Computed values

Cu12CaSr5Si6Se24 [C2, no. 5] by r2SCANh → density 4.91 g/cm³, energy above competing phases 40 meV/atom
Al2S3 [R-3c] by r2SCAN → density 2.89 g/cm³, cohesive energy 4.42 eV/atom [expt.: density = 2.36 g/cm³ (γ); Al2S3 (P61): cohesive energy = 4.59 eV per atom (heats of formation)]
GeSiS4 [I-4] by r2SCAN → formation energy -0.6 eV/atom
AlZn2 [I4/mmm, no. 139], (103) slab, slab: large by the study of adsorption in BEEF-vdW (on RPBE's structures) → spread of the adsorption energy of Cl over BEEF-vdW's ensemble 0.20 eV, spread of the adsorption energy of OH over BEEF-vdW's ensemble 0.31 eV, spread of the adsorption energy of Cl less that of OH over BEEF-vdW's ensemble 0.21 eV
CsAlW2O8 (cesium aluminum tungstate) [P-3m1, no. 164] by r2SCAN → electronic permittivity by r2SCAN 2.68
Be3GePN5 [C2] by r2SCAN → bulk modulus 226 GPa
NiNa2N [P-3m1, no. 164] by r2SCAN → volume 15 Å³/atom
C54 titanium digermanide [Fddd, no. 70] by r2SCAN+rVV10 → bulk modulus 126 GPa
BaCoIrAs2 [P4/nmm] by r2SCAN (remark: the magnetic order is undecided) → magnetic moment 0.0 μB/atom
TlIn2B3O9 [C2/c, no. 15] by r2SCAN+rVV10 → electron effective mass 0.50 m_e
InAlAs2 [Pna21] by HSE06 → calculated least direct gap 1.61 eV, calculated band gap with spin-orbit coupling 1.50 eV
Tl4AlBr3Cl4 [P63], (10-10) surface, another cut by r2SCAN+rVV10 → surface energy 0.2 J/m2
Fe3MnSi2 [P-3m1, no. 164] by r2SCAN → largest atomic moment 2.75 μB, magnetisation 0.56 T, size of the spin polarisation at Fermi level 74 %, lead of parallel spins over the best other order 4.2 meV per magnetic atom
PdNi3La2Sb4 [P-4m2, no. 115] by r2SCAN → density 8.17 g/cm³, energy above competing phases 78 meV/atom, cohesive energy 4.34 eV/atom, states at Fermi level 0.38 per eV per atom
Ir4ScLu15Ba15O45 [P1, no. 1] by r2SCAN → formation energy -3.1 eV/atom
Mo6Mg2CuGdO16 [P3m1, no. 156] by r2SCAN+U (remark: the magnetic order is undecided) → magnetic moment 0.3 μB/atom
Pr7SBr12 [R-3, no. 148] by r2SCAN+rVV10 → elongation of the equilibrium shape 1.6, flatness of the equilibrium shape 1, share of the equilibrium shape on its main form of face 63 %, mean surface energy of the equilibrium shape 0.34 J/m², formation energy of a 5 nm particle -1.929 eV per atom, sphericity of the equilibrium shape 0.89
Ag2VO6As [P-1, no. 2] by HSE06 → calculated band gap 2.9 eV
ordered Mg0.25Hg0.75S [P-43m, no. 215] by DD-r2SCANH with spin-orbit coupling → excess of the least direct gap over the band gap by DD-r2SCANH 0.00 eV
Lu2Mo3O12 [C2/c] by HSE06 → calculated least direct gap 4.59 eV
CoScSi2 [P6_3/mmc, no. 194] by r2SCAN → density 4.69 g/cm³, cohesive energy 5.25 eV/atom, states at Fermi level 0.099 per eV per atom
HfGdKO4 [Pnma, no. 62] by r2SCAN → volume 14 Å³/atom
Bi4LaK5Te10 [C2/m, no. 12] by r2SCAN → electronic permittivity by r2SCAN 8.82
Ag2Nd2Ba2H [I-4, no. 82] by a learned potential, on a structure that the potential relaxed and DFT didn't → volume by a learned potential, on a structure that it relaxed and DFT didn't 29.29 Å³ per atom, formation energy by a learned potential, on a structure that it relaxed and DFT didn't -0.204 eV per atom, energy above rivals by a learned potential, on a structure that it relaxed and DFT didn't 76 meV per atom